| formula | system | theory | remark | transition-state O–O bond length for the bond being broken [angstrom] | transition-state imaginary-mode wavenumber with immobile slab atoms, sign dropped [cm⁻¹] | Bader charge on the adsorbate in the transition state (net) [e] | zero-point energy correction to the forward activation energy [eV] |
|---|---|---|---|---|---|---|---|
| O2(ad) → 2 O(ad) on Ir(111) (EtCp precoverage: 1.9 nm⁻²) | slab area 1.61 × 10⁻¹⁴ cm² per cell | rev-vdW-DF2 | - | 1.68 | 370 | -0.97 | -0.03 |
| the reaction O2* → 2 O* on Rh(111) precovered with 4.0 Cl per nm² | 1.01 nm² cell | rev-vdW-DF2 | - | 1.68 | 398 | -0.89 | -0.04 |
| reaction O2* → 2 O* on Ru(0001) precovered with 1.3 chd per nm² | 1.59 nm² cell, chd: 1,3-cyclohexadiene | rev-vdW-DF2 | the search may have missed a lower arrangement of the layer; the saddle is mainly another motion than the bond's breaking | 1.46 | 89 | -0.91 | -0.01 |
| O2* → 2 O* on Co/Si-terminated CoSi(100) | - | rev-vdW-DF2 | it probably has a faster way to split | 1.75 | 353 | -1.42 | -0.03 |